compound; system; functional; remark; result
pristine α-Al₂O₃(11̄02); ordered monolayer of the alcohol C4H10O (R-OH → RO* + H*, R = butyl, H* on a surface anion), packing density 4.11 molecules/nm², 1 per supercell; BEEF-vdW on rev-vdW-DF2 geometries; not checked against measurements; grafting energy per molecule from the vapour onto the ungrafted surface (favourable when negative) -1.69 eV
bare Au(111) surface; ordered monolayer of the amine C12H27N (R-NH2 → RNH2*, R = dodecyl), packing density 3.92 molecules/nm², 2 per supercell; BEEF-vdW on rev-vdW-DF2 geometries; "not checked against measurements; without the herringbone reconstruction"; "grafting energy per molecule from the vapour onto the ungrafted surface (favourable when negative) -0.85 eV; work function Φ of the uncoated substrate 5.39 eV"